Simulation summary

compound	space group	case	theory	γ_surf [J/m^2]
tetragonal In4NiMg	I4/mcm	(102) surface plane, without spin polarization	r2SCAN+rVV10	0.8